Compound, Symmetry, Functional, Result
Sn5Sb2Te6Se2, P-3m1, HSE06 hybrid DFT, computed E_g^dir 0.28 eV
Pd3Se5Cl, P-1, HSE06 hybrid DFT, computed E_g^dir 1.44 eV
BaAgSF, P4/nmm, HSE06 hybrid DFT, computed E_g^dir 2.50 eV; ρ 5.79 g/cc; formation energy with respect to competing phases -10 meV atom⁻¹
Sr3Al2W2O12, P-4m2, HSE06 hybrid DFT, computed E_g^dir 4.01 eV